Computed values

Q: What does detailed balance with unit sticking on rev-vdW-DF2 give for AlI on the Al-terminated (100) surface of NiAl (remark: this method missed its lab check on binding energies)?
A: The base-10 logarithm of the desorption rate constant in s⁻¹ at 200 °C is -12.3, the base-10 logarithm of the desorption rate constant in s⁻¹ at 300 °C is -7.3 and the base-10 logarithm of the desorption rate constant in s⁻¹ at 400 °C is -3.9.

Task: estimate the detailed balance with unit sticking on RPBE//rev-vdW-DF2 result for AlClF2 adsorbed on Al-terminated Ni2Al3(10-11) (remark: the same calculation in rev-vdW-DF2 missed its lab check on binding energies).
Answer: base-10 logarithm of the desorption rate constant in s⁻¹ at 200 °C -3.5, base-10 logarithm of the desorption rate constant in s⁻¹ at 300 °C 0.0 and base-10 logarithm of the desorption rate constant in s⁻¹ at 400 °C 2.5

Task: estimate the detailed balance with unit sticking on optB88-vdW//rev-vdW-DF2 result for CH3CHCHC(CH3)O adsorbed on Al/Cu-terminated θ-CuAl2(101) (remark: the same calculation in rev-vdW-DF2 missed its lab check on binding energies).
Answer: base-10 logarithm of the desorption rate constant in s⁻¹ at 200 °C -0.4, base-10 logarithm of the desorption rate constant in s⁻¹ at 300 °C 2.9 and base-10 logarithm of the desorption rate constant in s⁻¹ at 400 °C 5.2

Q: What does detailed balance with unit sticking on RPBE//rev-vdW-DF2 give for CH$_2$CNH adsorbed on Al/Cu-terminated η2-CuAl(001) (axes b < c < a) (remark: the same calculation in rev-vdW-DF2 missed its lab check on binding energies)?
A: The base-10 logarithm of the desorption rate constant in s⁻¹ at 200 °C is -1.9, the base-10 logarithm of the desorption rate constant in s⁻¹ at 300 °C is 1.6 and the base-10 logarithm of the desorption rate constant in s⁻¹ at 400 °C is 4.1.

Task: estimate the detailed balance with unit sticking on optB88-vdW//rev-vdW-DF2 result for atomic I adsorbed on Al-terminated D023-ZrAl3(110) (remark: the same calculation in rev-vdW-DF2 missed its lab check on binding energies).
Answer: base-10 logarithm of the desorption rate constant in s⁻¹ at 200 °C -18.7, base-10 logarithm of the desorption rate constant in s⁻¹ at 300 °C -13.0 and base-10 logarithm of the desorption rate constant in s⁻¹ at 400 °C -9.0